Computed values

Calculations on Al2 Au1 (100) [Fm-3m] (fluorite-type structure, 18.0 Å slab, with a stepped cut in a cell of 4.25 × 8.49 Å, for the Al atom 1.24 Å below the outermost atom) with r²SCAN yield a Bader charge of 1.84 e and a nearest Al–Au separation of 2.457 angstrom.

With r²SCAN, we obtain for C (100) [Fd-3m] (slab thickness 19.6 Å, interlayer spacing at the cut 0.89 Å, reconstruction cell 2.52 Å × 5.03 Å, C at a depth of 0.68 Å from the outermost atom) a Bader charge of 0.04 e and a d_min(C-C) of 1.507 angstrom.

Calculations on Al1 Ni1 (100) [Pm-3m] (17.2 Å slab cut with a step profile, in-plane cell lengths 2.86 and 5.72 Å, Ni lying 1.32 Å inward of the outermost atom) with r²SCAN (remark: r2SCAN probably overstates the clean faces' magnetism) yield a Bader charge of -1.53 e and a nearest Ni–Al separation of 2.411 angstrom.

Calculations on Al1 Fe1 (100) [Pm-3m] (17.0 Å slab, cut between atomic planes 1.42 Å apart, with Fe outermost on one side and Al on the other, reconstructed in a cell of 2.84 × 5.68 Å, on the side cut with Fe outermost, for the Fe atom 0.22 Å below the outermost atom) with r²SCAN (remark: a lower, probably false magnetic state was set aside) yield a Bader charge of -0.80 e and a d_min(Fe-Fe) of 2.318 angstrom.

With r²SCAN, we obtain for the (110) surface of BaF2 [Fm-3m] (fluorite-type structure, 15.3 Å slab, with a stepped cut in a cell of 4.38 × 12.39 Å, for the outermost F atom) a Bader charge of -0.87 e and a nearest F–Ba separation of 2.649 angstrom.

With r²SCAN, we obtain for Al2 Pt1 (100) [Fm-3m] (fluorite-type structure, 17.7 Å slab, with a stepped cut in a cell of 4.17 × 8.34 Å, on one of the slab's two faces, for the Pt atom 1.02 Å below the outermost atom) a Bader charge of -3.56 e and a nearest Pt–Al separation of 2.5 angstrom.

Calculations on Hf1 Si2 (010) [Cmcm] (C49 structure, axes c < a < b, 21.9 Å slab, with a stepped cut in a cell of 3.64 × 7.31 Å, on one of the slab's two faces, for the Si atom 2.31 Å below the outermost atom) with r²SCAN yield a Bader charge of -1.19 e and a d_min(Si-Si) of 2.311 angstrom.

Calculations on Ru1 Si1 (100) [Pm-3m] (uppermost Si in a slab model cut with steps, 17.5 Å thick, lateral cell dimensions 4.12 by 4.12 Å) with r²SCAN (remark: r2SCAN probably overstates the clean faces' magnetism) yield a Bader charge of 0.61 e and a nearest Si–Ru separation of 2.376 angstrom.

With r²SCAN, we obtain for the (111) surface of Si [Fd-3m] (28.3 Å slab, cut between atomic planes 2.36 Å apart, reconstructed in a cell of 3.85 × 6.66 Å, for the Si atom 0.47 Å below the outermost atom) a Bader charge of -0.30 e and a d_min(Si-Si) of 2.279 angstrom.

Calculations on S1 Zn1 (111) [F-43m] (18.7 Å thick slab, stepped cut, 7.63 × 7.63 Å surface cell, γ = 60°, S atom 0.10 Å below the topmost atom on one of the two faces) with r²SCAN (remark: may depend on the slab's thickness) yield a Bader charge of -0.85 e and a nearest S–Zn separation of 2.225 angstrom.

With r²SCAN, we obtain for the (311) surface of TiN [Fm-3m] (15.3 Å slab, with a stepped cut in a cell of 5.18 × 5.98 Å at 107°, for the Ti atom 0.66 Å below the outermost atom) (remark: r2SCAN probably overstates the clean faces' magnetism) a Bader partial charge QB (min. of 2 distinct values) of 1.64 e, a Bader charge (higher of 2 distinct values) of 1.68 e, a nearest-neighbor Ti–N distance (smaller of 2 distinct values) of 1.915 angstrom and a longer of the 2 distinct Ti–N nearest-neighbour distances of 1.925 angstrom.

With r²SCAN, we obtain for Al1 N1 (01-12) [P63mc] (Al atom lying 1.30 Å under the outermost atom on one side of a 18.3 Å wurtzite slab, cut with steps in a 6.21 Å × 7.96 Å cell of angle 67°) (remark: may depend on the slab's thickness) a Bader charge of 2.39 e and a nearest Al–N separation of 1.992 angstrom.